Calculations on Ga₂CuAg (I4̄m2) with PET-OMat-S (machine-learned potential) yield a ΔHf of 0.02 eV/atom. With r²SCAN50+SOC, we obtain for Mg₂PbSnSeTe₃ (Pm) a cell volume per atom of 32.9 A^3/atom. With PBEsol, we obtain for SnPb₄S₄Se (R3̄m) (-1% biaxial strain in the (0001) plane) a cell volume per atom of 25.6 A^3/atom. With HSE06, we obtain for CsBr (P6₃/mmc) a lowest optical phonon frequency at Γ (imaginary shown as negative) of 36.40 cm-1. With HSE06+D3, we obtain for CuAuC8N6 (Cm) (remark: doubtful: the cell and its end members may not have kept one structure) an enthalpy of mixing ΔH_mix from the Ima2 end members CuC₄N₃ and AuC₄N₃ of 25.64 meV atom⁻¹. Calculations on HgLiFrS₂ (I4̄m2) with r²SCAN+D3(BJ) (remark: without LO-TO splitting) yield a top zone-centre optical mode of 302 cm-1. With r²SCAN-L, we obtain for Ti₅HfN₆ (P6̄m2) a density of states N(E) averaged over approximately EF ± 0.4 eV of 0.385 states/eV per atom. With PBEsol, we obtain for ordered In₀.₂Ga₀.₈N (R3m) a ΔHf of -0.41 eV/atom. With MACE-MPA-0 (machine-learned potential), we obtain for WNiCu2 (P4mm) (remark: without LO-TO splitting) a top zone-centre optical mode of 225 cm-1. Calculations on MoReSn₂S₈ (P3m1) with r²SCAN+rVV10 yield a ΔHf of -0.43 eV/atom. With PBEsol, we obtain for Cd₂ZnMg₂S₅ (Imm2) a ΔHf of -0.99 eV/atom. With r²SCAN, we obtain for Cu₄Ca₂SeS₃ (Cm) a ΔHf of -1.08 eV/atom.